Calculated properties

crystal; functional; remark; hole barrier [eV]
zirconia/Pt3Sc interface; r2SCAN with HSE06 band edges; "a learned potential made the glass; doubtful"; 3.478
LaMg3(111) on Ge4As2Te7(0001); r2SCAN+rVV10 with HSE06 band edges; this method failed a lab check: a barrier's change between two metals on one substrate; 0.24
zirconia/crystalline AlTa interface; r2SCAN with HSE06 band edges; "a learned potential made the glass; doubtful"; 3.967
amorphous B0.8Hf0.2O1.6 on 4H-SiC; r2SCAN with hybrid band edges; a learned potential made the glass; 3.433
Y0.7Si0.3O1.41N0.16/gallium nitride gate stack; r2SCAN with hybrid band edges; a learned potential made the glass; 0.50
Dy0.7Si0.3O1.65/4H-SiC gate stack; r2SCAN with hybrid band edges; "a learned potential made the glass; 4f levels left out"; 2.396
hafnium silicate/crystalline MoZrC2 interface; r2SCAN with HSE06 band edges; "a learned potential made the glass; doubtful"; 4.383
alumina/crystalline Hf3MoC4 interface; r2SCAN with HSE06 band edges; "a learned potential made the glass; doubtful"; 4.31
alumina/Bi3Pd interface; r2SCAN with HSE06 band edges; "a learned potential made the glass; doubtful"; 3.992
hafnium oxide/largely disordered Hf3Pt interface, with 4.5 O/nm² at the interface; r2SCAN with HSE06 band edges; "a learned potential made the glass; doubtful"; 4.546
Ga0.6Y0.4O1.29N0.14/4H-SiC gate stack; r2SCAN with hybrid band edges; a learned potential made the glass; 1.814
hafnium oxide/largely disordered TiZn interface, with 4.5 O/nm² at the interface; r2SCAN with HSE06 band edges; "a learned potential made the glass; doubtful"; 4.066
silica/Lu3In interface; r2SCAN with HSE06 band edges; "a learned potential made the glass; doubtful"; 5.795
crystalline MgTi on amorphous Al2O3; r2SCAN with HSE06 band edges; "a learned potential made the glass; doubtful"; 4.773
amorphous Hf0.8Zr0.2O1.22N0.52 on GaN; r2SCAN with hybrid band edges; a learned potential made the glass; 0.19
zirconia/crystalline Ti3MoC4 interface, with 4.5 O/nm² at the interface; r2SCAN with HSE06 band edges; "a learned potential made the glass; doubtful"; 4.153